Computed values

Crystal & Symmetry & Method & Remark & net spin moment [μB/atom] \\
\hline
tetragonal Cs2CuAuO2 & P4_2/mnm, No. 136 & r²SCAN+U & - & 0.00 \\
TeSe2 & C2 & r²SCAN+rVV10 & - & 0.00 \\
rhombohedral Ir7PtBi6Sb3S7 & R3, No. 146 & r²SCAN+rVV10 & - & 0.00 \\
LuCuAsO & P4/nmm & r2SCAN & - & 0.00 \\
cubic Ba4Pt3Ge12Si4P4 & P-43n, No. 218 & r²SCAN+rVV10 & - & 0.00 \\
cubic CuSe & F-43m, No. 216 & r2SCAN & - & 0.00 \\
ScAl3N4 & P3m1 & HSE06 & - & 0.00 \\
triclinic Cu6InB6Se6 & P-1, No. 2 & r2SCAN & - & 0.00 \\
Ir2Pd4Ge & P4/mmm & r2SCAN & the magnetic order is undecided & 0.00 \\
orthorhombic Co3TiO8 & Immm, No. 71 & r2SCAN & - & 0.25 \\
TbReCo & Imma & r2SCAN & 4f moments left out & 0.00 \\
trigonal La3Cu2GaO9 & P-3c1, No. 165 & r²SCAN+U & - & 0.00 \\
monoclinic Li5AgIn4Al2Te12 & C2, No. 5 & r2SCAN & - & 0.00 \\
PbYBiZrO6 & P1 & r²SCAN+rVV10 & - & 0.00 \\
tetragonal Pd5Au6Sb & P4/mmm, No. 123 & r2SCAN & - & 0.00 \\
dehydroxylated pyrophyllite (Al2Si4O11) & P-1, No. 2 & r²SCAN+D4 & - & 0.00 \\
monoclinic Tm3YO6 & Pm, No. 6 & HSE06 & 4f moments left out & 0.00 \\
cubic LiZrSe2 & Fd-3m, No. 227 & r2SCAN & - & 0.00 \\
monoclinic Na2In2Bi2Sb5As & P2_1/m, No. 11 & r2SCAN & - & 0.00 \\
monoclinic K14TlY10Sc5S30 & C2, No. 5 & r2SCAN & - & 0.00 \\
orthorhombic BiCdO2Br & Pnma, No. 62 & HSE06+D3 & - & 0.00 \\
rhombohedral ErCu3FeTi3O12 & R-3, No. 148 & r²SCAN+U & 4f moments left out & 0.10 \\
monoclinic Bi2OF4 & P2_1/m, No. 11 & r²SCAN+rVV10 & - & 0.00 \\
KTeO3 & Fm-3m & r2SCAN & - & 0.00 \\